According to rev-vdW-DF2//r2SCAN+rVV10, the etch step (*O)3SiH + HF(g) + NH3(g) → (*O)2SiHF + *OH + NH3(g) (HF breaking the Si-O back bond, with NH3 as the proton's relay) on α-cristobalite SiO2(101) with 4.9 Si-H per nm² (1.63 nm² cell) (remark: r2SCAN+rVV10 missed its lab check on barriers; a better way to the gas may need less; a higher saddle may lie on the way; the saddle covers only a later part of the step) has a maximum energy increase from any state to any later state along the reaction path, counting desorption of 1.05 eV. At the rev-vdW-DF2//r2SCAN+rVV10 level, the etch step *RhCl + *Cl → RhCl2(g) (the Rh is an adatom, and takes Cl from the terrace) on Rh(111) with 1.0 Cl/nm² on the terrace (periodic surface cell, 0.99 nm² in area) (remark: not checked against measurements; a higher saddle may lie on the way; its electronic state is in doubt; r2SCAN+rVV10's magnetism here may be an artefact; the open-shell product is less sure) shows a highest overall barrier between any state and a later state, with the desorption step counted of 4.36 eV. According to RPBE//r2SCAN+rVV10, the etch step (*Si)2(*SiF)Si• + Br2(g) → (*Si)2(*SiF)SiBr + Br(g) (the dangling bond taking Br from Br2) on (100) silicon with a 2×1 dimer reconstruction and every dimer atom singly F-terminated (simulation box with 1.18 nm² in-plane area) (remark: r2SCAN+rVV10 missed its lab check on barriers; no saddle was found; other bonds change too; semilocal DFT tends to lower or remove radicals' barriers) has a maximum energy increase from any state to any later state along the reaction path, counting desorption of 1.09 eV. At the BEEF-vdW on rescaled rev-vdW-DF2 geometries level, C migration toward the interior of iridium at its stepped (211) surface (1.4 C nm⁻², initial state: lowest-energy site ≤ 2.15 Å deep, final state: lowest-energy site 2.15–4.3 Å deep) shows an overall ΔE‡ (no ZPE correction) of 2.51 eV. At the rev-vdW-DF2 level, nitrogen in-diffusion at Ru(0001) (N at 1.7 at./nm², from its strongest binding site on the surface to its strongest within 2.15 Å below it) shows an overall ΔE‡ (no ZPE correction) of 2.77 eV, a shift in activation energy due to zero-point vibrations of -0.01 eV and a pre-exp. factor (300 °C) of 6.9e+12 s⁻¹. According to ωB97M-V//r2SCAN+rVV10, the ligand transfer F* + AlCl(CH3)2 → Cl* + AlF(CH3)2, which hands Cl to a top Hf atom (originally bonded to 5 F and 3 O) on fluorinated monoclinic HfO2(-111), with 18.3 F per nm² (1.31 nm² cell) (remark: r2SCAN+rVV10 missed its lab check on barriers; a lower path may exist; the ligand ends on another atom; the starting site has a lower form; the surface is metastable, as it has a lower form) has a highest overall barrier between any state and a later state, with the desorption step counted of 1.61 eV.